{"formula": "monoclinic Ga2O3", "case": "Mg dopant on a Ga site (Mg_Ga), octahedral Ga site, -1 charge state, phonon-carrier scattering neglected, defect concentration 1×10²⁰ cm⁻³, lattice parameters b < c < a", "xc": "r²SCAN + T-matrix and Boltzmann transport", "remark": "this method missed its lab check on dopants that give free carriers; the defect's scattering is probably a little low", "lattice thermal conductivity at 300 K (along a) [W/(m K)]": 13.8, "lattice thermal conductivity at 300 K (along b) [W/(m K)]": 22.1, "lattice thermal conductivity at 300 K (perpendicular to a and b) [W/(m K)]": 17.8}
{"formula": "m-ZrO2", "case": "C–vacancy defect pair (C_O–Vac_O), net charge 0, at one O lattice position having 3 Zr atoms 2.05 to 2.16 Å away and another having 4 Zr atoms 2.15 to 2.27 Å away", "xc": "r2SCAN", "remark": "such values missed their lab check", "initial-state O 1s binding-energy shift from the perfect crystal (one atom 3.3 Å from the defect's centre) [eV]": 0.06, "initial-state O 1s binding-energy shift from the perfect crystal (one atom 3.4 Å from the defect's centre) [eV]": 0.14, "initial-state O 1s binding-energy shift from the perfect crystal (one atom 4.0 Å from the defect's centre) [eV]": 0.17, "initial-state O 1s binding-energy shift from the perfect crystal (one atom 4.8 Å from the defect's centre) [eV]": -0.27, "initial-state O 1s binding-energy shift from the perfect crystal (one atom 5.0 Å from the defect's centre) [eV]": 0.36, "initial-state O 1s binding-energy shift from the perfect crystal (one atom 5.1 Å from the defect's centre) [eV]": 0.25}